Formula & Space group & Case & experiment & Theory & Remark & Result \\
\hline
Ba5Sr3Ca2Zn2 & Imm2 & - & - & r²SCAN & - & cell parameter a 5.875 angstrom; unit-cell edge length b 5.901 angstrom; unit cell dimension c 33.46 angstrom; ρ$_{calc}$ 3.322 g cm⁻³; mean nearest-neighbor separation 3.820 angstrom \\
SnZnRb$_{2}$Te$_{4}$ & I$\bar{4}$2m & ε_[001] = -1.5%, uniaxial & - & GGA-PBEsol & - & direction-averaged hole mass m$_{h}$ (harmonic mean) 0.647 mₑ; ΔE vs. the undeformed cell 1.166 meV atom⁻¹; uniaxial stress (tension positive) -0.688 GPa \\
Bi$_{2}$InSe$_{4}$ & R$\bar{3}$m & - & - & rVV10 & - & lowest optical phonon frequency at Γ (imaginary shown as negative) 30.60 cm^-1 \\
CuSr$_{2}$Sb & Fm$\bar{3}$m & - & - & r²SCAN & - & ΔE$_{f}$ -0.63 eV per atom \\
paramelaconite (Cu$_{4}$O$_{3}$) & - & ε_[100] = -1.5%, uniaxial & - & GGA-PBEsol & - & magnetization M 0.13 μB per atom \\
Zr2SiC & P63/mmc & - & - & MS-PBEl & doubtful: it includes the strain energy of another functional's geometry & ΔE$_{f}$ -0.80 eV per atom \\
2H-zinc monoselenide & - & ε_[11$\bar{2}$0] = +3%, uniaxial & unstrained ZnSe (zincblende, F-43m): hole mass = 0.6 m_e (300 K) & DFT-LDA & - & direction-averaged hole mass m$_{h}$ (harmonic mean) 0.246 mₑ; ΔE vs. the undeformed cell 4.915 meV atom⁻¹; uniaxial stress (tension positive) 2.379 GPa \\
C20H14N4 & P-1 & at 1.5 GPa & - & CAM-B3LYP & - & calculated minimum vertical band gap 5.395 eV \\